Task: estimate the ωB97X-D3(BJ) result for an intermediate of the gas-phase protolysis TiCpCl3 + N2H4 → Ti(NH2NH)CpCl2 + HCl (singlet, whose only reacting bonds are the old H-N and the new Ti-N).
Answer: Ti–Cl distance (bond broken in the reaction) 4.19 Å, Ti-Cl MBO (bond broken on reaction) 0.00, H–N distance (bond broken in the reaction) 1.05 Å, H-N MBO (bond broken on reaction) 0.82, Ti–N separation for the bond created by the reaction 2.09 Å and Mayer bond order of the Ti–N bond formed in the reaction 1.22